Computed values

(100) V2O5 surface (No. 12)
functional: r2SCAN+U+rVV10
ionization potential: 7.98 eV

BiIn3S6 (No. 11)
functional: r2SCAN+rVV10
enthalpy of formation: -0.67 eV atom⁻¹

Ti4VN5 (No. 71), H at an interstitial site (H_i)
functional: r²SCAN
interstitial hydrogen binding energy: -2.17 eV
volume change on inserting one H atom: 4.0 Å^3
change in total cell magnetisation on addition of one hydrogen atom: 0.01 μB

chalcopyrite ZnSiAs2 (No. 122)
functional: HSE06 with spin-orbit coupling where it matters, averaged at 300 K, over all directions
⟨m_h*⟩ (HSE06): 0.37 m0

SrSi4O9 (No. 40)
functional: a search for surface states (r2SCAN)
theoretical extension of filled surface states into the gap from the valence band edge: 0.26 eV

Co2BeSi (No. 225)
functional: r²SCAN
average surface energy of the equilibrium crystal shape: 2.52 J/m^2
flatness of the equilibrium crystal shape: 1
elongation of the Wulff polyhedron: 1
sphericity of the Wulff shape: 0.93
formation energy ΔE_f for a 5 nm crystallite: -0.305 eV atom⁻¹

InMo3O6 (No. 8)
functional: r²SCAN
largest atomic magnetic moment: 0.50 μB
magnetization: 0.00 T
energy change from FM to the most stable non-FM ordering: -3.5 meV per magnetic atom

PdHf2S4 (No. 12), H at an interstitial site (H_i)
functional: the study of a defect (r2SCAN, against HSE06's band edges)
defect formation energy at mid-gap under the most favorable growth conditions: 1.28 eV